DFT results

According to r2SCAN on HSE06 geometries, Li_i-Cd_Ga in gallium nitride (GaN) (charge +1, spin 1/2, about Cs symmetry, nucleus: Ga with 4 N at 1.94 Å, 1.94 Å from the atom with the most spin, mean of 2 alike) (remark: the isotropic part lacks core polarization; in a test radical the isotropic part was over 25% off the all-electron value) has an isotropic ⁶⁹Ga hyperfine coupling a of -71.1 MHz and an axial ⁶⁹Ga hyperfine coupling b (A∥ = a + 2b) of 2.20 MHz. According to HSE, S_O-Mg_Ga in beta-gallium oxide in C2/m (charge 0, spin 1/2, on the O site with 3 Ga at a mean 1.91 Å and the Ga site with 6 O at a mean 2.00 Å, about C1 symmetry, nucleus: Ga with 4 O at 1.82 to 1.88 Å, 2.89 Å from the atom with the most spin) (remark: this charge is never the stable one; the isotropic part lacks core polarization) has an isotropic ⁶⁹Ga hyperfine coupling a of -36.7 MHz and an axial ⁶⁹Ga hyperfine coupling b (A∥ = a + 2b) of -0.93 MHz.